DFT results

Within r2SCAN, cubic ScCoPdSn [F-43m] is found to have a per-atom electron population of the occupied Sn(5s) states of 1.4, an EF-referenced center of mass of the occupied Sn 5s partial DOS of -8.52 eV, a per-atom electron population of the occupied Sn(5p) states of 3.2 and an EF-referenced center of mass of the occupied Sn 5p partial DOS of -3.63 eV.

Within r2SCAN, Cu8Ga2Al [C2/m] is found to have a per-atom electron population of the occupied Cu(3d) states of 9.7, an EF-referenced center of mass of the occupied Cu 3d partial DOS of -3.50 eV, a per-atom electron population of the occupied Ga(4s) states of 1.3, an EF-referenced center of mass of the occupied Ga 4s partial DOS of -7.18 eV, a per-atom electron population of the occupied Ga(4p) states of 2.7 and an EF-referenced center of mass of the occupied Ga 4p partial DOS of -4.27 eV.

tetragonal Nb5Si2P [I4/mcm] was studied in r2SCAN, where its per-atom electron population of the occupied Nb(4d) states equals 4.4, its EF-referenced center of mass of the occupied Nb 4d partial DOS equals -2.85 eV, its per-atom electron population of the occupied Si(3p) states equals 2.8, its EF-referenced center of mass of the occupied Si 3p partial DOS equals -4.26 eV, its per-atom electron population of the occupied P(3p) states equals 3.5 and its EF-referenced center of mass of the occupied P 3p partial DOS equals -4.94 eV.

B4H10 [P21/c] was studied in r2SCAN+rVV10, where its per-atom electron population of the occupied B(2p) states equals 2.5, its centroid of the occupied B 2p PDOS (E_VBM = 0) equals -2.45 eV, its per-atom electron population of the occupied H(1s) states equals 0.9 and its centroid of the occupied H 1s PDOS (E_VBM = 0) equals -2.93 eV.

Within r2SCAN, monoclinic Pa2Pu3ZrN6 [C2/m] is found to have a per-atom electron population of the occupied Pu(5f) states of 5.2, an EF-referenced center of mass of the occupied Pu 5f partial DOS of -1.23 eV, a per-atom electron population of the occupied Zr(4d) states of 2.2, an EF-referenced center of mass of the occupied Zr 4d partial DOS of -3.35 eV, a per-atom electron population of the occupied N(2p) states of 3.8 and an EF-referenced center of mass of the occupied N 2p partial DOS of -3.97 eV.

Within r2SCAN+U, MnCrO4 [P21/c] is found to have a per-atom electron population of the occupied Mn(3d) states of 5.1, a centroid of the occupied Mn 3d PDOS (E_VBM = 0) of -2.44 eV, a per-atom electron population of the occupied Cr(3d) states of 3.9, a centroid of the occupied Cr 3d PDOS (E_VBM = 0) of -4.77 eV, a per-atom electron population of the occupied O(2p) states of 4.8 and a centroid of the occupied O 2p PDOS (E_VBM = 0) of -3.55 eV.

trigonal La2H2TeSe [P-3m1] was studied in r2SCAN, where its per-atom electron population of the occupied La(5d) states equals 1.9, its per-atom electron population of the occupied La(4f) states equals 0.2, its centroid of the occupied La 4f PDOS (E_VBM = 0) equals -1.01 eV, its per-atom electron population of the occupied H(1s) states equals 1.2, its centroid of the occupied H 1s PDOS (E_VBM = 0) equals -1.98 eV and its per-atom electron population of the occupied Te(5s) states equals 1.7.

monoclinic Ba2Pd3Al9 [C2/c] was studied in r2SCAN, where its per-atom electron population of the occupied Ba(5p) states equals 5.9, its EF-referenced center of mass of the occupied Ba 5p partial DOS equals -13.12 eV, its per-atom electron population of the occupied Pd(4d) states equals 9.3, its EF-referenced center of mass of the occupied Pd 4d partial DOS equals -3.85 eV, its per-atom electron population of the occupied Al(3p) states equals 2.3 and its EF-referenced center of mass of the occupied Al 3p partial DOS equals -3.19 eV.

Ba2LuRuO6 [Fm-3m] was studied in r2SCAN, where its per-atom electron population of the occupied Ba(5p) states equals 5.9, its centroid of the occupied Ba 5p PDOS (E_VBM = 0) equals -11.23 eV, its per-atom electron population of the occupied Lu(5d) states equals 1.4, its centroid of the occupied Lu 5d PDOS (E_VBM = 0) equals -3.30 eV, its per-atom electron population of the occupied Lu(4f) states equals 14 and its centroid of the occupied Lu 4f PDOS (E_VBM = 0) equals -2.32 eV.

orthorhombic Ba3Ga2SnGe [Imm2] was studied in r2SCAN, where its per-atom electron population of the occupied Ba(5p) states equals 6.0, its EF-referenced center of mass of the occupied Ba 5p partial DOS equals -14.05 eV, its per-atom electron population of the occupied Ga(4s) states equals 1.2, its EF-referenced center of mass of the occupied Ga 4s partial DOS equals -6.47 eV, its per-atom electron population of the occupied Ga(4p) states equals 2.5 and its EF-referenced center of mass of the occupied Ga 4p partial DOS equals -2.56 eV.

triclinic C13H14AgClN2O4S2 [P-1] was studied in r2SCAN+rVV10, where its per-atom electron population of the occupied Cl(3p) states equals 1.4 and its centroid of the occupied Cl 3p PDOS (E_VBM = 0) equals -8.44 eV.

tetragonal Ti5Ta2FeCo2 [P4/mbm] was studied in r2SCAN, where its per-atom electron population of the occupied Co(3d) states equals 7.9 and its EF-referenced center of mass of the occupied Co 3d partial DOS equals -2.35 eV.

Within r2SCAN+U, cubic Ba2FePtO6 [Fm-3m] is found to have a per-atom electron population of the occupied Ba(5p) states of 5.9, an EF-referenced center of mass of the occupied Ba 5p partial DOS of -10.65 eV, a per-atom electron population of the occupied Fe(3d) states of 5.7, an EF-referenced center of mass of the occupied Fe 3d partial DOS of -6.08 eV, a per-atom electron population of the occupied Pt(5d) states of 7.4 and an EF-referenced center of mass of the occupied Pt 5d partial DOS of -4.56 eV.

Within r2SCAN, tetragonal ordered Hf0.5Zr0.5Al [P4/mmm] is found to have a per-atom electron population of the occupied Hf(5d) states of 3.2, an EF-referenced center of mass of the occupied Hf 5d partial DOS of -1.95 eV, a per-atom electron population of the occupied Zr(4d) states of 3.2, an EF-referenced center of mass of the occupied Zr 4d partial DOS of -1.74 eV, a per-atom electron population of the occupied Al(3p) states of 2.2 and an EF-referenced center of mass of the occupied Al 3p partial DOS of -2.80 eV.

Within r2SCAN, orthorhombic Ca2Ag5 [Ibam] is found to have a per-atom electron population of the occupied Ag(4d) states of 9.9 and an EF-referenced center of mass of the occupied Ag 4d partial DOS of -4.96 eV.

tetragonal Sc4Au5Al [P4/mmm] was studied in r2SCAN, where its per-atom electron population of the occupied Sc(3d) states equals 1.9, its EF-referenced center of mass of the occupied Sc 3d partial DOS equals -2.54 eV, its per-atom electron population of the occupied Au(5d) states equals 9.6, its EF-referenced center of mass of the occupied Au 5d partial DOS equals -5.31 eV, its per-atom electron population of the occupied Al(3p) states equals 2.5 and its EF-referenced center of mass of the occupied Al 3p partial DOS equals -4.18 eV.

Within r2SCAN, hexagonal Ac3MoO6Cl3 [P63/m] is found to have a per-atom electron population of the occupied O(2p) states of 4.7, a centroid of the occupied O 2p PDOS (E_VBM = 0) of -1.88 eV, a per-atom electron population of the occupied Cl(3p) states of 5.3 and a centroid of the occupied Cl 3p PDOS (E_VBM = 0) of -1.67 eV.

tetragonal La2CoAgIn [P4/mmm] was studied in r2SCAN, where its per-atom electron population of the occupied Ag(4d) states equals 9.8, its EF-referenced center of mass of the occupied Ag 4d partial DOS equals -4.61 eV, its per-atom electron population of the occupied In(5s) states equals 1.2, its EF-referenced center of mass of the occupied In 5s partial DOS equals -6.00 eV, its per-atom electron population of the occupied In(5p) states equals 2.2 and its EF-referenced center of mass of the occupied In 5p partial DOS equals -2.14 eV.

cubic ScRuRhSb [F-43m] was studied in r2SCAN, where its per-atom electron population of the occupied Sc(3d) states equals 1.9, its EF-referenced center of mass of the occupied Sc 3d partial DOS equals -2.95 eV, its per-atom electron population of the occupied Ru(4d) states equals 7.6, its EF-referenced center of mass of the occupied Ru 4d partial DOS equals -2.53 eV, its per-atom electron population of the occupied Rh(4d) states equals 8.5 and its EF-referenced center of mass of the occupied Rh 4d partial DOS equals -3.20 eV.

Within r2SCAN+U, LuCu3Fe4O12 [Im-3] is found to have a per-atom electron population of the occupied Fe(3d) states of 5.6, a centroid of the occupied Fe 3d PDOS (E_VBM = 0) of -5.52 eV, a per-atom electron population of the occupied O(2p) states of 5.1 and a centroid of the occupied O 2p PDOS (E_VBM = 0) of -3.09 eV.

Within r2SCAN+rVV10, trigonal Cr4VTe8 [P-3m1] is found to have a per-atom electron population of the occupied Te(5p) states of 4.4 and an EF-referenced center of mass of the occupied Te 5p partial DOS of -2.77 eV.

Within r2SCAN, orthorhombic Sc2Rh3Pt3 [Pmmm] is found to have a per-atom electron population of the occupied Sc(3d) states of 1.8, an EF-referenced center of mass of the occupied Sc 3d partial DOS of -2.78 eV, a per-atom electron population of the occupied Rh(4d) states of 8.3, an EF-referenced center of mass of the occupied Rh 4d partial DOS of -2.44 eV, a per-atom electron population of the occupied Pt(5d) states of 8.9 and an EF-referenced center of mass of the occupied Pt 5d partial DOS of -3.60 eV.

Within r2SCAN, rhombohedral ThZnPN [R-3m] is found to have a per-atom electron population of the occupied P(3p) states of 4.4, a centroid of the occupied P 3p PDOS (E_VBM = 0) of -2.60 eV, a per-atom electron population of the occupied N(2p) states of 3.8 and a centroid of the occupied N 2p PDOS (E_VBM = 0) of -2.35 eV.

monoclinic Rb3K2InI6 [C2/m] was studied in r2SCAN+rVV10, where its per-atom electron population of the occupied In(5p) states equals 1.0, its per-atom electron population of the occupied I(5p) states equals 5.7 and its centroid of the occupied I 5p PDOS (E_VBM = 0) equals -1.52 eV.